First-principles data

r²SCAN run on TaW2O7F2 in C2 finished: formation energy per atom = -2.70 eV/atom
r²SCAN run on rock salt scandium monoselenide in Fm-3m, spin-unpolarized finished: formation energy per atom = -1.80 eV/atom
r²SCAN run on LuZrCdTl5 in P4mm finished: formation energy per atom = -0.07 eV/atom
r2SCAN0 run on K2Hf3O6(O2) in P2_1/m finished: formation energy per atom = -3.03 eV/atom
r²SCAN run on Ca4Al5O10(AsO4) in Cm finished: formation energy per atom = -3.07 eV/atom
r²SCAN run on ZnAl in P6_3/mmc finished: formation energy per atom = 0.02 eV/atom
r²SCAN run on KAsP2S6 in P1 finished: formation energy per atom = -0.48 eV/atom
HSE run on ScNbO4 in I41/a finished: formation energy per atom = -3.18 eV/atom